Task: estimate the DFT-LDA result for C4 Cl3 Co1 O4 Si1 (R3) (external pressure of 3 GPa) (remark: doubtful).
Answer: harmonic mean of the directional hole effective masses 6.733 m_e

Task: estimate the SG4 result for cubic strontium stannate (+3% biaxial strain parallel to (111), zero out-of-plane strain) (remark: doubtful).
Answer: harmonic mean of the directional hole effective masses 1.132 m_e

Q: What does r2SCAN+D3(BJ) give for niobium pentaiodide (P-1)?
A: The harmonic mean of the directional hole effective masses is 0.911 m_e.

Q: What does DFT (r2SCAN) give for Ag2 Br4 K1 Rb5 (C2/m) (-2.25% axial strain in the [100] direction) (remark: doubtful)?
A: The harmonic mean of the directional hole effective masses is 1.515 m_e.

Task: estimate the DFT (r2SCAN) result for Be1 Mg1 S6 Zn4 (Cm) (+1% axial strain in the [100] direction).
Answer: harmonic mean of the directional hole effective masses 0.634 m_e, strain energy 0.534 meV per atom and tension-positive uniaxial stress 0.963 GPa

Q: What does DFT (PBEsol) give for NaLiSc2S4 (P3m1) (-4.5% biaxial strain in the (0001) plane, other dimensions held)?
A: The harmonic mean of the directional hole effective masses is 0.447 m_e, the strain energy is 42.06 meV per atom and the ⟨σ∥⟩ (tension positive) is -8.684 GPa.

Task: estimate the DFT (PBEsol) result for Al3 In2 N8 Y3 (P2/m) (in the Y3Sc3In2N8 lattice).
Answer: harmonic mean of the directional hole effective masses 0.636 m_e

Q: What does TPSS give for Au3 Hf1 Na1 Te4 (P-43m) (biaxially strained by +2.4% in the (001) plane)?
A: The harmonic mean of the directional hole effective masses is 0.350 m_e.

Q: What does DFT (PBEsol) give for y-YDS (+6.75% shear deformation between [001] and [010])?
A: The harmonic mean of the directional hole effective masses is 4.545 m_e, the strain energy is 14.26 meV per atom and the shear stress component is 5.253 GPa.

Q: What does DFT (PBEsol) give for LaYCu2O4 (P-3m1) (remark: doubtful)?
A: The harmonic mean of the directional hole effective masses is 2.389 m_e.

Task: estimate the rVV10 result for C10H8N2S2 (P21/c) (external pressure of 4.5 GPa).
Answer: harmonic mean of the directional hole effective masses 1.160 m_e

Q: What does r2SCAN+rVV10 give for Rb3 Ta1 Te4 (I-43m) (+3.6% biaxial strain parallel to (001), zero out-of-plane strain)?
A: The harmonic mean of the directional hole effective masses is 0.949 m_e.

Task: estimate the DFT (r2SCAN) result for Cd4 Ge1 O8 Si1 (P2/m) (biaxially strained by +0.8% in the (010) plane) (remark: doubtful: two programs disagree under PBEsol).
Answer: harmonic mean of the directional hole effective masses 2.031 m_e

Task: estimate the DFT (PBEsol) result for La2 N4 Nb1 O2 Ta1 (Pm) (remark: doubtful).
Answer: harmonic mean of the directional hole effective masses 1.520 m_e

Task: estimate the DFT-LDA result for C5H6N2O5 (P-1).
Answer: harmonic mean of the directional hole effective masses 2.144 m_e

Task: estimate the r2SCAN+D3(BJ) result for C4H4Cl2 (P-1) (external pressure of 6 GPa).
Answer: harmonic mean of the directional hole effective masses 1.491 m_e

Q: What does DFT (r2SCAN) give for Ag1 Al1 Mg1 Te3 (Cm)?
A: The harmonic mean of the directional hole effective masses is 0.658 m_e.

Task: estimate the DFT (r2SCAN) result for Ac2 Hf1 N2 S2 (I4/mmm) (+1.5% axial strain in the [001] direction).
Answer: harmonic mean of the directional hole effective masses 0.385 m_e, strain energy 1.914 meV per atom and tension-positive uniaxial stress 2.073 GPa

Task: estimate the DFT (r2SCAN) result for Cd1 Pb3 Sn1 Te5 (R3m).
Answer: harmonic mean of the directional hole effective masses 0.197 m_e

Task: estimate the TASK result for Se1 Te2 (P63mc) (-1.5% axial strain in the [0001] direction) (remark: doubtful).
Answer: harmonic mean of the directional hole effective masses 0.312 m_e

Task: estimate the DFT (PBEsol) result for P3 Sb1 Si2 Zn2 (C2) (in the Zn2Si2P3As lattice).
Answer: harmonic mean of the directional hole effective masses 0.222 m_e

Q: What does rev-vdW-DF2 give for HBr phase III (Cmc21) (+2.4% biaxial strain in the (001) plane, other dimensions held)?
A: The harmonic mean of the directional hole effective masses is 1.289 m_e, the strain energy is 0.635 meV per atom and the ⟨σ∥⟩ (tension positive) is 0.280 GPa.

Q: What does hybrid DFT (HSE06) give for α-BFO (biaxially strained by -2% in the (11-20) plane) (remark: doubtful)?
A: The harmonic mean of the directional hole effective masses is 1.786 m_e.

Q: What does DFT (PBEsol) give for InGa5Al2P2As6 (Fmm2) (-3% biaxial strain in the (001) plane)?
A: The harmonic mean of the directional hole effective masses is 0.144 m_e, the strain energy is 15.49 meV per atom and the ⟨σ∥⟩ (tension positive) is -3.708 GPa.